Simulation summary

* rhombohedral ordered MgZr0.5Ti0.5O3 (#146): DFT (LDA) (remark: doubtful) hole effective mass (harmonic mean over directions) 1.202 m_0
* tetragonal ordered Sn0.5Si0.5O2 (#109), +1% uniaxial strain along [001]: PBE+D3(BJ) hole effective mass (harmonic mean over directions) 1.448 m_0